Computed values

According to DFT-r2SCAN, an In dopant on a Cu site in Pt2CuAl (space group No. 123) (1/8 substitution) has a lattice constant a of 3.986 Å, a lattice constant c of 3.537 Å, a mean distance from the doped site to its 12 nearest neighbours of 2.789 Å and a change in volume per atom of 2.156 %.
According to DFT-PBEsol, a P dopant on a Se site in a sheet of ZrSn2Se6 (1/24 substitution) has a substitution energy of 1.72 eV.
According to HSE12, the (110) surface of NbNiCuAl (space group F-43m) (6.3 Å film) has a work function of 4.62 eV.
According to DFT-r2SCAN, Ta8Rh2GaSn (space group No. 89) has a formation energy of -0.16 eV per atom.